Relaxed structures from a DFT study of Mn substituting for Si at the coincidence interface of tetragonal MoSi2(110) with N-terminated TiN(111)

They can include metastable forms and reference structures, such as a clean host or a free molecule. Learned potentials proposed many of the starting structures, and made any amorphous part.

A periodic cell (MnMo26N36Si51Ti27, net moment 3.2 μB), relaxed in r2SCAN with the first 30 atoms held:
141
Lattice="9.0347 0 0 4.4959 7.8367 0 1.022 0.5919 23.6454" pbc="T T T"
Ti 1.481 0.875 19.153
Ti 4.508 0.895 19.246
Ti 7.517 0.874 19.198
Ti 2.994 3.488 19.2
Ti 5.972 3.499 19.177
Ti 9.009 3.476 19.153
Ti 4.486 6.066 19.177
Ti 10.533 6.091 19.246
Ti 7.482 6.087 19.255
N 4.514 2.606 20.216
N 9.011 5.101 20.225
N 6.029 5.245 20.211
N 12.02 5.245 20.216
N 7.388 7.903 20.225
N 10.524 2.616 20.314
N 10.594 7.89 20.313
N 7.52 2.629 20.369
N 13.536 7.84 20.369
Mo 9.047 1.76 21.849
Si 6.799 3.035 22.034
Si 11.227 3.023 22.005
Si 9.047 4.551 21.963
Si 13.53 7.013 22.034
Si 6.929 8.209 21.963
Si 11.17 8.223 22.036
Mo 4.515 1.828 22.251
Mo 6.718 5.645 22.257
Mo 11.346 5.633 22.251
Si 4.536 4.381 22.397
Si 8.975 6.952 22.472
Si 6.909 0.532 0.717
Si 9.098 1.8 0.66
Mo 6.876 3.113 0.744
Mo 4.592 7.056 0.744
Si 2.353 0.543 0.768
Si 4.617 1.811 0.771
Mo 2.338 3.117 0.821
Si 4.63 4.446 0.823
Si 9.147 4.411 0.77
Si 11.374 5.744 0.771
Mo 9.14 7.057 0.816
Si 6.836 5.723 0.863
Mo 3.49 1.168 3.043
Mo 8.005 1.176 3.019
Si 5.764 2.486 3.017
Si 10.261 2.483 3.038
Si 3.453 3.772 3.039
Si 7.985 3.77 3.026
Mo 5.731 5.091 3.043
Mo 10.248 5.099 3.043
Si 8.01 6.411 3.047
Si 12.522 6.415 3.016
Si 5.706 7.704 3.023
Si 10.245 7.706 3.046
Si 2.362 0.538 5.293
Si 6.894 0.541 5.293
Si 4.602 1.831 5.292
Si 9.114 1.828 5.309
Mo 2.341 3.142 5.294
Mo 6.868 3.138 5.292
Si 4.61 4.45 5.304
Si 9.131 4.447 5.295
Si 6.846 5.745 5.296
Si 11.367 5.745 5.294
Mo 4.595 7.061 5.288
Mo 9.12 7.057 5.296
Mo 3.468 1.204 7.524
Mo 5.722 5.103 7.537
Si 7.997 6.422 7.531
Mo 8.008 1.195 7.578
Si 5.741 2.503 7.571
Si 10.245 2.488 7.605
Si 3.449 3.781 7.578
Si 7.984 3.8 7.584
Mo 10.252 5.095 7.558
Si 12.519 6.421 7.556
Si 5.72 7.714 7.574
Si 10.247 7.729 7.558
Mo 9.129 7.091 9.657
Si 2.446 0.465 9.788
Si 4.605 1.809 9.8
Mo 2.364 3.13 9.831
Mo 6.821 3.203 9.806
Si 4.599 4.436 9.78
Si 9.083 4.599 9.837
Si 6.872 5.776 9.761
Si 11.391 5.78 9.757
Mo 4.621 7.006 9.802
Si 6.846 0.543 9.87
Si 9.023 1.765 9.968
Mo 1.451 0.884 12.021
Mo 9.061 3.401 11.965
Mn 10.305 6.064 11.961
Si 3.085 3.484 12.134
Si 4.55 6.127 12.129
Si 6.067 3.504 12.153
N 12.181 5.159 12.916
N 4.545 2.811 12.982
N 5.858 5.15 13.017
N 7.37 2.713 13.124
N 10.746 2.721 13.088
N 13.532 7.65 13.116
N 9.018 5.173 13.175
N 10.488 7.731 13.192
N 7.446 7.883 13.162
Ti 8.995 1.723 14.11
Ti 6.011 1.561 14.185
Ti 8.88 6.987 14.157
Ti 3.027 1.706 14.344
Ti 7.566 4.412 14.323
Ti 6.045 6.964 14.339
Ti 11.984 6.988 14.315
Ti 10.499 4.358 14.396
Ti 4.518 4.354 14.478
N 7.519 0.871 15.441
N 1.479 0.882 15.477
N 4.518 0.854 15.488
N 3.009 3.48 15.545
N 6.008 3.483 15.523
N 9.014 3.455 15.477
N 4.495 6.093 15.542
N 7.521 6.101 15.536
N 10.522 6.083 15.532
Ti 7.499 2.596 16.683
Ti 10.526 2.619 16.697
Ti 6.005 5.254 16.748
Ti 9.012 5.263 16.727
Ti 7.536 7.818 16.734
Ti 10.482 7.815 16.713
Ti 13.496 7.838 16.701
Ti 4.502 2.628 16.753
Ti 12.058 5.204 16.766
N 2.993 1.739 17.935
N 6.026 1.729 17.939
N 9.004 1.738 17.937
N 7.52 4.343 17.926
N 10.512 4.349 17.938
N 5.996 6.988 17.934
N 12.018 6.987 17.946
N 4.503 4.35 17.98
N 9.009 6.972 17.988

A periodic cell (MnMo26N36Si51Ti27, net moment 2.9 μB), relaxed in r2SCAN with the first 30 atoms held:
141
Lattice="9.0347 0 0 4.4959 7.8367 0 1.022 0.5919 23.6454" pbc="T T T"
Ti 1.481 0.875 19.153
Ti 4.508 0.895 19.246
Ti 7.517 0.874 19.198
Ti 2.994 3.488 19.2
Ti 5.972 3.499 19.177
Ti 9.009 3.476 19.153
Ti 4.486 6.066 19.177
Ti 10.533 6.091 19.246
Ti 7.482 6.087 19.255
N 4.514 2.606 20.216
N 9.011 5.101 20.225
N 6.029 5.245 20.211
N 12.02 5.245 20.216
N 7.388 7.903 20.225
N 10.524 2.616 20.314
N 10.594 7.89 20.313
N 7.52 2.629 20.369
N 13.536 7.84 20.369
Mo 9.047 1.76 21.849
Si 6.799 3.035 22.034
Si 11.227 3.023 22.005
Si 9.047 4.551 21.963
Si 13.53 7.013 22.034
Si 6.929 8.209 21.963
Si 11.17 8.223 22.036
Mo 4.515 1.828 22.251
Mo 6.718 5.645 22.257
Mo 11.346 5.633 22.251
Si 4.536 4.381 22.397
Si 8.975 6.952 22.472
Si 6.912 0.529 0.719
Si 9.1 1.796 0.662
Mo 6.877 3.109 0.748
Mo 4.594 7.051 0.747
Si 2.355 0.54 0.771
Si 4.618 1.807 0.774
Mo 2.34 3.114 0.823
Si 4.632 4.44 0.825
Si 9.15 4.407 0.771
Si 11.376 5.739 0.773
Mo 9.142 7.053 0.82
Si 6.838 5.718 0.865
Mo 8.01 1.168 3.026
Si 5.768 2.479 3.021
Si 10.266 2.475 3.041
Si 3.457 3.763 3.046
Si 7.989 3.761 3.031
Mo 5.735 5.083 3.048
Mo 10.253 5.088 3.05
Si 12.528 6.408 3.018
Si 5.711 7.697 3.029
Mo 3.492 1.163 3.051
Si 8.015 6.404 3.052
Si 10.249 7.698 3.051
Si 2.372 0.528 5.306
Si 6.904 0.531 5.298
Si 4.606 1.817 5.303
Si 9.125 1.818 5.313
Mo 2.351 3.128 5.31
Mo 6.874 3.126 5.302
Si 4.615 4.436 5.311
Si 9.137 4.436 5.305
Si 6.852 5.732 5.297
Si 11.371 5.735 5.295
Mo 9.125 7.05 5.301
Mo 4.605 7.051 5.296
Mo 5.727 5.084 7.544
Si 7.993 6.402 7.538
Mo 3.489 1.167 7.563
Mo 8.027 1.183 7.583
Si 5.748 2.483 7.587
Si 3.441 3.757 7.586
Si 7.989 3.781 7.587
Mo 10.247 5.093 7.557
Si 12.528 6.404 7.554
Si 5.73 7.699 7.581
Si 10.26 7.716 7.552
Si 10.269 2.483 7.658
Si 11.415 5.734 9.744
Mo 9.152 7.085 9.71
Si 2.42 0.455 9.831
Si 6.875 0.518 9.814
Mo 2.32 3.124 9.833
Mo 6.803 3.181 9.816
Si 4.596 4.424 9.755
Si 9.091 4.571 9.835
Si 6.866 5.748 9.777
Mo 4.627 6.97 9.798
Si 4.57 1.869 9.861
Si 8.979 1.73 10.004
Mn 10.41 5.726 11.917
Mo 1.343 0.95 11.997
Mo 9.036 3.385 11.961
Si 8.995 7.894 11.97
Si 6.007 3.442 12.192
Si 4.472 6.108 12.156
N 5.825 5.134 12.984
N 12.117 5.334 13.049
N 7.598 7.9 13.042
N 4.657 2.682 13.127
N 10.606 2.654 13.092
N 13.523 7.679 13.113
N 10.354 7.807 13.107
N 7.391 2.726 13.152
N 9.017 5.15 13.202
Ti 8.985 1.72 14.169
Ti 3.04 1.833 14.16
Ti 6.02 1.702 14.327
Ti 10.555 4.272 14.266
Ti 7.553 4.413 14.337
Ti 6.083 7.007 14.289
Ti 11.982 7.022 14.272
Ti 4.428 4.338 14.352
Ti 8.996 6.896 14.411
N 1.503 0.871 15.466
N 4.504 0.881 15.513
N 7.517 0.872 15.499
N 3.002 3.475 15.516
N 6.003 3.502 15.531
N 9.013 3.467 15.494
N 4.5 6.108 15.507
N 7.491 6.095 15.542
N 10.529 6.082 15.515
Ti 4.493 2.62 16.735
Ti 7.507 2.581 16.712
Ti 10.552 2.605 16.673
Ti 12.011 5.229 16.731
Ti 6.021 5.256 16.715
Ti 9 5.261 16.743
Ti 7.526 7.818 16.721
Ti 13.485 7.845 16.698
Ti 10.518 7.842 16.771
N 2.989 1.747 17.936
N 9.015 1.739 17.935
N 10.522 4.342 17.934
N 7.508 4.353 17.932
N 5.993 6.983 17.926
N 6.021 1.742 17.952
N 4.49 4.356 17.959
N 9.01 6.973 17.985
N 12.025 6.981 17.951

A periodic cell (Mo26N36Si52Ti27), relaxed in r2SCAN with the first 30 atoms held:
141
Lattice="9.0347 0 0 4.4959 7.8367 0 1.022 0.5919 23.6454" pbc="T T T"
Ti 1.481 0.875 19.153
Ti 4.508 0.895 19.246
Ti 7.517 0.874 19.198
Ti 2.994 3.488 19.2
Ti 5.972 3.499 19.177
Ti 9.009 3.476 19.153
Ti 4.486 6.066 19.177
Ti 10.533 6.091 19.246
Ti 7.482 6.087 19.255
N 4.514 2.606 20.216
N 9.011 5.101 20.225
N 6.029 5.245 20.211
N 12.02 5.245 20.216
N 7.388 7.903 20.225
N 10.524 2.616 20.314
N 10.594 7.89 20.313
N 7.52 2.629 20.369
N 13.536 7.84 20.369
Mo 9.047 1.76 21.849
Si 6.799 3.035 22.034
Si 11.227 3.023 22.005
Si 9.047 4.551 21.963
Si 13.53 7.013 22.034
Si 6.929 8.209 21.963
Si 11.17 8.223 22.036
Mo 4.515 1.828 22.251
Mo 6.718 5.645 22.257
Mo 11.346 5.633 22.251
Si 4.536 4.381 22.397
Si 8.975 6.952 22.472
Si 6.916 0.517 0.718
Si 9.104 1.786 0.66
Mo 6.881 3.098 0.749
Mo 4.598 7.041 0.75
Si 2.36 0.53 0.77
Si 4.622 1.797 0.773
Mo 2.344 3.103 0.823
Si 4.637 4.43 0.824
Si 9.154 4.397 0.769
Si 11.38 5.729 0.773
Mo 9.146 7.043 0.821
Si 6.842 5.707 0.863
Mo 8.017 1.15 3.028
Si 5.776 2.46 3.017
Si 10.273 2.456 3.038
Si 3.463 3.745 3.044
Si 7.996 3.742 3.028
Mo 5.743 5.066 3.049
Si 12.535 6.39 3.017
Si 5.719 7.679 3.026
Mo 3.5 1.145 3.053
Mo 10.26 5.07 3.051
Si 8.024 6.387 3.052
Si 10.255 7.679 3.052
Si 2.384 0.503 5.306
Si 6.912 0.507 5.296
Si 4.616 1.791 5.301
Si 9.135 1.792 5.311
Mo 2.36 3.104 5.313
Mo 6.883 3.101 5.301
Si 4.626 4.411 5.305
Si 9.149 4.412 5.3
Si 6.864 5.71 5.296
Si 11.379 5.709 5.291
Mo 4.615 7.027 5.297
Mo 9.137 7.024 5.308
Mo 5.742 5.055 7.536
Si 12.544 6.379 7.529
Mo 3.506 1.129 7.572
Mo 8.038 1.153 7.583
Si 5.755 2.449 7.582
Si 3.459 3.726 7.58
Si 7.99 3.745 7.565
Mo 10.255 5.063 7.574
Si 8.008 6.371 7.553
Si 5.75 7.671 7.575
Si 10.271 7.686 7.566
Si 10.284 2.452 7.657
Si 4.616 4.389 9.742
Si 11.47 5.705 9.696
Si 6.895 0.492 9.833
Mo 2.339 3.1 9.832
Mo 6.801 3.142 9.804
Si 9.01 4.492 9.784
Si 6.852 5.715 9.789
Mo 4.639 6.938 9.773
Mo 9.199 7.021 9.763
Si 2.447 0.414 9.851
Si 4.577 1.827 9.864
Si 9.003 1.686 9.972
Si 10.398 5.343 11.79
Mo 9.053 3.289 11.891
Mo 1.347 0.943 11.982
Si 9.056 7.807 12.01
Si 4.416 6.14 12.12
Si 5.985 3.448 12.18
N 5.752 5.145 12.948
N 11.918 5.428 12.873
N 7.62 7.888 13.044
N 4.637 2.707 13.128
N 7.381 2.753 13.148
N 9.139 5.221 13.137
N 13.512 7.676 13.117
N 10.584 2.624 13.164
N 10.357 7.895 13.183
Ti 3.068 1.838 14.143
Ti 8.995 1.699 14.2
Ti 6.028 1.729 14.323
Ti 10.544 4.265 14.325
Ti 7.632 4.436 14.267
Ti 6.08 7.012 14.277
Ti 11.939 7.057 14.254
Ti 4.48 4.33 14.396
Ti 9.003 6.961 14.464
N 1.499 0.868 15.469
N 4.5 0.904 15.533
N 7.509 0.882 15.504
N 3.012 3.473 15.518
N 5.999 3.534 15.521
N 9.011 3.483 15.485
N 4.491 6.112 15.488
N 7.491 6.095 15.526
N 10.536 6.093 15.524
Ti 4.475 2.617 16.742
Ti 7.502 2.61 16.7
Ti 10.544 2.616 16.676
Ti 12.017 5.241 16.733
Ti 6.031 5.27 16.708
Ti 8.996 5.271 16.741
Ti 7.511 7.829 16.725
Ti 13.474 7.831 16.69
Ti 10.522 7.849 16.777
N 9.009 1.743 17.932
N 2.988 1.751 17.941
N 10.52 4.346 17.934
N 7.51 4.358 17.931
N 5.989 6.986 17.926
N 6.024 1.751 17.953
N 4.492 4.361 17.957
N 9.007 6.979 17.987
N 12.024 6.985 17.958

A periodic cell (MnMo26N36Si51Ti27, net moment 2.8 μB), relaxed in r2SCAN with the first 30 atoms held:
141
Lattice="9.0347 0 0 4.4959 7.8367 0 1.022 0.5919 23.6454" pbc="T T T"
Ti 1.481 0.875 19.153
Ti 4.508 0.895 19.246
Ti 7.517 0.874 19.198
Ti 2.994 3.488 19.2
Ti 5.972 3.499 19.177
Ti 9.009 3.476 19.153
Ti 4.486 6.066 19.177
Ti 10.533 6.091 19.246
Ti 7.482 6.087 19.255
N 4.514 2.606 20.216
N 9.011 5.101 20.225
N 6.029 5.245 20.211
N 12.02 5.245 20.216
N 7.388 7.903 20.225
N 10.524 2.616 20.314
N 10.594 7.89 20.313
N 7.52 2.629 20.369
N 13.536 7.84 20.369
Mo 9.047 1.76 21.849
Si 6.799 3.035 22.034
Si 11.227 3.023 22.005
Si 9.047 4.551 21.963
Si 13.53 7.013 22.034
Si 6.929 8.209 21.963
Si 11.17 8.223 22.036
Mo 4.515 1.828 22.251
Mo 6.718 5.645 22.257
Mo 11.346 5.633 22.251
Si 4.536 4.381 22.397
Si 8.975 6.952 22.472
Si 6.906 0.536 0.714
Si 9.096 1.803 0.657
Mo 6.872 3.118 0.748
Mo 4.588 7.059 0.745
Si 2.351 0.546 0.77
Si 4.614 1.814 0.774
Mo 2.335 3.12 0.82
Si 4.626 4.448 0.824
Si 9.146 4.415 0.772
Si 11.371 5.747 0.773
Mo 9.138 7.061 0.816
Si 6.832 5.727 0.863
Mo 3.484 1.175 3.044
Mo 8.002 1.18 3.023
Si 5.758 2.492 3.019
Si 10.258 2.489 3.04
Si 3.447 3.777 3.041
Si 7.981 3.775 3.027
Mo 5.724 5.098 3.046
Mo 10.244 5.103 3.044
Si 8.005 6.417 3.048
Si 12.517 6.42 3.017
Si 5.702 7.71 3.025
Si 10.239 7.711 3.047
Si 2.357 0.545 5.301
Si 6.89 0.552 5.286
Si 4.592 1.839 5.3
Si 9.111 1.838 5.302
Mo 2.337 3.147 5.296
Mo 6.862 3.145 5.297
Si 4.6 4.456 5.307
Si 9.126 4.457 5.302
Si 6.838 5.752 5.294
Si 11.36 5.752 5.3
Mo 4.587 7.072 5.303
Mo 9.11 7.067 5.289
Mo 3.462 1.208 7.545
Mo 5.72 5.105 7.534
Si 7.97 6.418 7.524
Si 10.234 7.731 7.51
Mo 7.997 1.217 7.586
Si 5.734 2.517 7.582
Si 10.253 2.508 7.594
Si 3.448 3.798 7.596
Si 7.975 3.808 7.6
Mo 10.245 5.102 7.555
Si 12.515 6.428 7.579
Si 5.7 7.724 7.606
Mo 9.114 7.085 9.647
Si 6.815 0.513 9.733
Si 4.576 1.842 9.814
Mo 2.358 3.187 9.848
Si 4.593 4.525 9.797
Si 6.82 5.802 9.778
Si 11.341 5.781 9.806
Mo 4.594 7.08 9.788
Si 2.455 0.474 9.85
Si 9.11 1.867 9.908
Mo 6.814 3.201 9.854
Si 9.084 4.601 9.864
Mo 1.353 0.941 11.993
Mn 7.549 0.915 11.973
Mo 9.005 3.381 11.996
Si 9.081 7.028 12.078
Si 3.038 3.612 12.187
Si 6.037 3.602 12.189
N 4.527 2.863 12.956
N 7.618 7.804 13.037
N 13.477 7.774 13.033
N 7.355 2.661 13.122
N 10.723 2.705 13.102
N 9.044 5.356 13.064
N 10.453 7.81 13.082
N 6.033 5.08 13.185
N 12.04 5.088 13.183
Ti 6.011 6.898 14.082
Ti 12.077 6.91 14.112
Ti 9.056 1.786 14.227
Ti 3.029 1.659 14.295
Ti 5.999 1.669 14.323
Ti 7.591 4.396 14.307
Ti 10.496 4.399 14.298
Ti 4.514 4.4 14.415
Ti 9.012 6.926 14.499
N 1.511 0.857 15.454
N 4.514 0.883 15.529
N 7.516 0.855 15.46
N 3.013 3.463 15.539
N 6.011 3.463 15.546
N 9.027 3.476 15.523
N 4.502 6.112 15.48
N 7.479 6.094 15.527
N 10.551 6.082 15.531
Ti 7.515 2.608 16.716
Ti 10.533 2.63 16.712
Ti 6.036 5.244 16.714
Ti 12.01 5.229 16.738
Ti 7.524 7.841 16.725
Ti 10.497 7.835 16.747
Ti 13.518 7.821 16.655
Ti 4.507 2.583 16.754
Ti 9.02 5.205 16.772
N 2.993 1.739 17.94
N 9.016 1.727 17.931
N 7.511 4.344 17.942
N 5.984 6.979 17.924
N 12.037 6.982 17.941
N 6.026 1.735 17.952
N 10.525 4.346 17.952
N 4.499 4.361 17.958
N 9.012 6.963 17.985

A periodic cell (MnMo26N36Si51Ti27, net moment 3.8 μB), relaxed in r2SCAN with the first 30 atoms held:
141
Lattice="9.0347 0 0 4.4959 7.8367 0 1.022 0.5919 23.6454" pbc="T T T"
Ti 1.481 0.875 19.153
Ti 4.508 0.895 19.246
Ti 7.517 0.874 19.198
Ti 2.994 3.488 19.2
Ti 5.972 3.499 19.177
Ti 9.009 3.476 19.153
Ti 4.486 6.066 19.177
Ti 10.533 6.091 19.246
Ti 7.482 6.087 19.255
N 4.514 2.606 20.216
N 9.011 5.101 20.225
N 6.029 5.245 20.211
N 12.02 5.245 20.216
N 7.388 7.903 20.225
N 10.524 2.616 20.314
N 10.594 7.89 20.313
N 7.52 2.629 20.369
N 13.536 7.84 20.369
Mo 9.047 1.76 21.849
Si 6.799 3.035 22.034
Si 11.227 3.023 22.005
Si 9.047 4.551 21.963
Si 13.53 7.013 22.034
Si 6.929 8.209 21.963
Si 11.17 8.223 22.036
Mo 4.515 1.828 22.251
Mo 6.718 5.645 22.257
Mo 11.346 5.633 22.251
Si 4.536 4.381 22.397
Si 8.975 6.952 22.472
Si 6.913 0.525 0.723
Si 9.104 1.795 0.665
Mo 6.88 3.108 0.743
Mo 4.598 7.049 0.742
Si 2.357 0.537 0.775
Si 4.622 1.806 0.776
Mo 2.342 3.111 0.818
Si 4.633 4.438 0.827
Si 9.152 4.405 0.775
Si 11.379 5.738 0.776
Mo 9.146 7.051 0.815
Si 6.842 5.717 0.867
Mo 3.498 1.157 3.041
Mo 8.015 1.164 3.017
Si 5.771 2.474 3.025
Si 10.268 2.469 3.047
Si 3.463 3.76 3.046
Si 7.995 3.758 3.033
Mo 5.74 5.079 3.042
Mo 10.257 5.086 3.041
Si 12.53 6.403 3.025
Si 5.716 7.693 3.032
Si 8.021 6.4 3.056
Si 10.255 7.694 3.054
Si 2.378 0.52 5.305
Si 6.906 0.522 5.302
Si 4.619 1.813 5.312
Si 9.127 1.808 5.338
Mo 2.36 3.121 5.285
Mo 6.879 3.123 5.288
Si 4.622 4.432 5.311
Si 9.147 4.432 5.305
Si 6.86 5.728 5.299
Si 11.384 5.732 5.312
Mo 4.61 7.04 5.288
Mo 9.137 7.047 5.294
Mo 3.487 1.175 7.545
Mo 8.044 1.181 7.549
Mo 5.739 5.079 7.529
Mo 10.266 5.067 7.545
Si 8.005 6.392 7.53
Si 5.778 2.462 7.603
Si 10.258 2.463 7.605
Si 3.461 3.759 7.574
Si 8.002 3.776 7.592
Si 12.524 6.415 7.603
Si 5.735 7.69 7.592
Si 10.291 7.715 7.584
Si 4.588 4.412 9.74
Mo 9.137 7.046 9.679
Si 2.457 0.448 9.816
Si 4.659 1.777 9.793
Mo 2.361 3.122 9.831
Mo 6.822 3.218 9.827
Si 9.124 4.536 9.816
Si 6.893 5.747 9.76
Si 11.372 5.786 9.793
Mo 4.665 6.943 9.827
Si 9.016 1.744 9.941
Mn 6.782 0.45 11.057
Mo 1.366 0.908 11.998
Mo 8.982 3.361 12
Si 3.038 3.513 12.135
Si 6.038 3.512 12.148
Si 4.53 6.116 12.149
Si 9.01 6.974 12.083
N 4.52 2.819 12.974
N 12.208 5.144 12.974
N 5.864 5.15 13.023
N 7.333 2.698 13.124
N 10.715 2.726 13.086
N 9.017 5.345 13.05
N 13.503 7.643 13.124
N 7.602 7.789 13.05
N 10.411 7.784 13.084
Ti 9.015 1.742 14.113
Ti 3.037 1.682 14.297
Ti 5.996 1.67 14.26
Ti 7.582 4.419 14.28
Ti 10.484 4.422 14.297
Ti 6.086 7.004 14.28
Ti 11.947 6.996 14.26
Ti 4.502 4.36 14.466
Ti 8.978 6.95 14.482
N 7.517 0.874 15.441
N 1.49 0.879 15.462
N 4.51 0.896 15.531
N 2.992 3.486 15.516
N 6.005 3.487 15.524
N 9.018 3.48 15.462
N 4.492 6.098 15.523
N 10.536 6.092 15.532
N 7.488 6.091 15.563
Ti 4.496 2.612 16.748
Ti 7.497 2.603 16.676
Ti 10.53 2.619 16.66
Ti 6.027 5.245 16.72
Ti 9.021 5.248 16.747
Ti 12.016 5.226 16.748
Ti 7.52 7.84 16.747
Ti 10.486 7.827 16.738
Ti 13.503 7.834 16.676
N 2.983 1.749 17.937
N 6.029 1.742 17.944
N 9.007 1.738 17.929
N 7.516 4.34 17.929
N 10.515 4.343 17.937
N 5.984 6.985 17.928
N 12.025 6.989 17.944
N 4.497 4.358 17.962
N 9.007 6.97 17.998

A periodic cell (MnMo26N36Si51Ti27, net moment 4.1 μB), relaxed in r2SCAN with the first 30 atoms held:
141
Lattice="9.0347 0 0 4.4959 7.8367 0 1.022 0.5919 23.6454" pbc="T T T"
Ti 1.481 0.875 19.153
Ti 4.508 0.895 19.246
Ti 7.517 0.874 19.198
Ti 2.994 3.488 19.2
Ti 5.972 3.499 19.177
Ti 9.009 3.476 19.153
Ti 4.486 6.066 19.177
Ti 10.533 6.091 19.246
Ti 7.482 6.087 19.255
N 4.514 2.606 20.216
N 9.011 5.101 20.225
N 6.029 5.245 20.211
N 12.02 5.245 20.216
N 7.388 7.903 20.225
N 10.524 2.616 20.314
N 10.594 7.89 20.313
N 7.52 2.629 20.369
N 13.536 7.84 20.369
Mo 9.047 1.76 21.849
Si 6.799 3.035 22.034
Si 11.227 3.023 22.005
Si 9.047 4.551 21.963
Si 13.53 7.013 22.034
Si 6.929 8.209 21.963
Si 11.17 8.223 22.036
Mo 4.515 1.828 22.251
Mo 6.718 5.645 22.257
Mo 11.346 5.633 22.251
Si 4.536 4.381 22.397
Si 8.975 6.952 22.472
Si 6.911 0.53 0.72
Si 9.103 1.799 0.664
Mo 6.879 3.112 0.742
Mo 4.596 7.053 0.741
Si 2.356 0.541 0.773
Si 4.621 1.81 0.776
Mo 2.34 3.115 0.818
Si 4.632 4.442 0.826
Si 9.15 4.409 0.773
Si 11.378 5.742 0.776
Mo 9.144 7.056 0.814
Si 6.841 5.722 0.867
Mo 3.496 1.166 3.039
Mo 8.012 1.172 3.013
Si 5.769 2.484 3.023
Si 10.268 2.479 3.042
Si 3.461 3.77 3.047
Si 7.993 3.768 3.033
Mo 5.737 5.088 3.042
Mo 10.255 5.095 3.04
Si 12.529 6.41 3.022
Si 5.715 7.701 3.033
Si 8.016 6.408 3.055
Si 10.249 7.701 3.054
Si 2.37 0.529 5.316
Si 6.905 0.536 5.293
Si 4.608 1.826 5.296
Si 9.126 1.824 5.309
Mo 2.351 3.132 5.283
Mo 6.879 3.13 5.285
Si 4.62 4.447 5.331
Si 9.137 4.444 5.319
Si 6.859 5.742 5.302
Si 11.376 5.741 5.297
Mo 4.603 7.06 5.285
Mo 9.123 7.055 5.294
Mo 3.485 1.195 7.545
Mo 5.714 5.085 7.508
Mo 10.262 5.089 7.542
Si 10.27 7.724 7.533
Mo 8.028 1.191 7.557
Si 5.758 2.495 7.571
Si 10.254 2.483 7.6
Si 3.457 3.78 7.578
Si 7.978 3.814 7.618
Si 7.978 6.398 7.596
Si 12.519 6.405 7.578
Si 5.73 7.678 7.605
Si 4.646 4.48 9.722
Mo 9.185 7.124 9.686
Si 2.427 0.395 9.758
Si 6.895 0.532 9.803
Si 4.611 1.846 9.807
Mo 6.838 3.133 9.82
Mo 2.371 3.152 9.826
Si 9.064 4.612 9.8
Si 11.35 5.766 9.828
Mo 4.576 7.034 9.82
Si 9.067 1.803 9.951
Mn 6.955 5.795 10.889
Mo 1.372 0.895 11.975
Mo 8.989 3.436 12.026
Si 9.129 7.639 11.988
Si 6.032 3.428 12.134
Si 3.034 3.508 12.132
Si 4.426 6.15 12.128
N 5.888 5.171 12.924
N 4.52 2.811 12.973
N 12.191 5.138 12.98
N 7.655 7.892 13.026
N 7.345 2.693 13.124
N 10.718 2.714 13.076
N 13.488 7.645 13.122
N 9.027 5.184 13.169
N 10.392 7.829 13.185
Ti 9.009 1.725 14.069
Ti 6.096 7.026 14.229
Ti 6 1.68 14.315
Ti 7.55 4.381 14.336
Ti 10.501 4.388 14.323
Ti 11.925 7.01 14.266
Ti 3.049 1.697 14.352
Ti 8.981 6.804 14.362
Ti 4.506 4.364 14.452
N 7.521 0.871 15.446
N 1.49 0.87 15.451
N 4.508 0.868 15.538
N 3.01 3.489 15.522
N 6.004 3.484 15.532
N 9.019 3.455 15.475
N 4.501 6.099 15.51
N 7.483 6.091 15.549
N 10.527 6.084 15.527
Ti 7.493 2.584 16.696
Ti 10.543 2.596 16.673
Ti 6.028 5.237 16.716
Ti 9.027 5.247 16.749
Ti 12.015 5.215 16.747
Ti 7.526 7.824 16.727
Ti 10.477 7.822 16.734
Ti 13.512 7.837 16.666
Ti 4.508 2.644 16.762
N 2.988 1.737 17.933
N 9.012 1.733 17.93
N 7.514 4.341 17.931
N 10.519 4.341 17.94
N 5.989 6.986 17.922
N 12.024 6.986 17.938
N 6.029 1.731 17.95
N 4.498 4.365 17.968
N 9.007 6.962 17.995
